KLaZr₂O₆ (I4̄2m) by r2SCAN meta-GGA → D_calc 5.455 g/cm3, mean nearest-neighbour (NN) spacing 2.203 Å, lattice parameter a 5.746 Å, length of lattice vector c 8.416 Å, average distance from Zr to its 6 nearest neighbors 2.101 Å